HSE06 run on wurtzite GaN in P63mc, interstitial N, charge +2, spin 1/2, about C1 symmetry, nucleus: Ga with 4 N at 1.92 to 1.95 Å, 5.38 Å from the atom with the most spin (remark: the isotropic part lacks core polarization) finished: ⁶⁹Ga A-tensor eigenvalue of least magnitude = 7.08 MHz, intermediate-magnitude principal value of the ⁶⁹Ga hyperfine tensor = 7.40 MHz, largest-magnitude principal value of the ⁶⁹Ga hyperfine tensor = 10.9 MHz